Computed values

1. MgMn3P4Rh3 in P-6m2: DFT-r2SCAN mean Bader charge (Mg) 1.68 e, mean Bader charge (Mn) 0.85 e, mean Bader charge (Rh) -0.41 e, mean Bader charge (P) -0.75 e
2. Ba4Fe3O10 in I4/mmm: r²SCAN+U mean Bader charge (Ba) 1.57 e, mean Bader charge (Fe) 1.93 e, mean Bader charge (O) -1.20 e
3. YGaSn in I41md: DFT-r2SCAN mean Bader charge (Y) 1.59 e, mean Bader charge (Ga) -0.69 e, mean Bader charge (Sn) -0.90 e
4. MgNa2O4Rh in P2/m: DFT-r2SCAN mean Bader charge (Na) 0.86 e, mean Bader charge (Mg) 1.74 e, mean Bader charge (Rh) 1.53 e, mean Bader charge (O) -1.25 e
5. Sc2V2O7 in Fd-3m: r²SCAN+U mean Bader charge (Sc) 2.15 e, mean Bader charge (V) 2.26 e, mean Bader charge (O) -1.26 e
6. BaCoF5 in C2/m: r²SCAN+U mean Bader charge (Ba) 1.75 e, mean Bader charge (Co) 1.98 e, mean Bader charge (F) -0.75 e
7. Ca2CuRhSn4 in Amm2: DFT-r2SCAN mean Bader charge (Ca) 1.37 e, mean Bader charge (Rh) -1.12 e, mean Bader charge (Cu) -0.51 e, mean Bader charge (Sn) -0.28 e
8. MnTa2Se5 in Cmcm: r²SCAN+rVV10 mean Bader charge (Mn) 0.92 e, mean Bader charge (Ta) 1.69 e, mean Bader charge (Se) -0.86 e
9. Ac2BaTl3 in P4/mmm: DFT-r2SCAN mean Bader charge (Ba) 1.16 e, mean Bader charge (Ac) 1.40 e, mean Bader charge (Tl) -1.32 e
10. Ni2ZnZr2 in Immm: DFT-r2SCAN mean Bader charge (Zr) 1.39 e, mean Bader charge (Ni) -1.19 e, mean Bader charge (Zn) -0.40 e
11. BeCl4NaRb in P21/m: r²SCAN+rVV10 mean Bader charge (Rb) 0.88 e, mean Bader charge (Na) 0.89 e, mean Bader charge (Be) 1.72 e, mean Bader charge (Cl) -0.87 e
12. Zr3Co8Ga in R3m: DFT-r2SCAN mean Bader charge (Zr) 1.47 e, mean Bader charge (Co) -0.54 e, mean Bader charge (Ga) -0.08 e
13. Ag2ZnSbS4 in I-4: DFT-r2SCAN mean Bader charge (Ag) 0.44 e, mean Bader charge (Zn) 0.96 e, mean Bader charge (Sb) 1.35 e, mean Bader charge (S) -0.80 e
14. Rh7Ge in Fm-3m: DFT-r2SCAN mean Bader charge (Rh) -0.07 e, mean Bader charge (Ge) 0.51 e
15. ScS (scandium monosulfide) in P63/mmc: DFT-r2SCAN mean Bader charge (Sc) 1.58 e, mean Bader charge (S) -1.58 e
16. CGeZr3 in Cmcm: DFT-r2SCAN mean Bader charge (Zr) 1.37 e, mean Bader charge (Ge) -1.87 e, mean Bader charge (C) -2.24 e
17. Fe2GeO5 in P-1: r²SCAN+U mean Bader charge (Fe) 1.97 e, mean Bader charge (Ge) 2.48 e, mean Bader charge (O) -1.28 e
18. AlTaZr2 in Pmmm: DFT-r2SCAN mean Bader charge (Zr) 0.90 e, mean Bader charge (Ta) -0.91 e, mean Bader charge (Al) -0.89 e
19. KCdNpCl6 in P-31c: r²SCAN+U mean Bader charge (K) 0.89 e, mean Bader charge (Cd) 1.24 e, mean Bader charge (Np) 2.13 e, mean Bader charge (Cl) -0.71 e
20. AgCl4F in C2/c: r²SCAN+rVV10 mean Bader charge (Ag) 0.73 e, mean Bader charge (Cl) -0.02 e, mean Bader charge (F) -0.64 e
21. Te5Y in Cmcm: r²SCAN+rVV10 mean Bader charge (Y) 1.75 e, mean Bader charge (Te) -0.35 e
22. As4Ni3PdTiZr2 in Pm: DFT-r2SCAN mean Bader charge (Zr) 1.63 e, mean Bader charge (Ti) 1.43 e, mean Bader charge (Ni) -0.18 e, mean Bader charge (Pd) -0.60 e, mean Bader charge (As) -0.89 e
23. AlCu6GaSr2 in R-3m: DFT-r2SCAN mean Bader charge (Sr) 1.38 e, mean Bader charge (Cu) -0.62 e, mean Bader charge (Ga) -0.19 e, mean Bader charge (Al) 1.13 e
24. Ba2H6Pt in Cmce: DFT-r2SCAN mean Bader charge (Ba) 1.48 e, mean Bader charge (Pt) -0.29 e, mean Bader charge (H) -0.44 e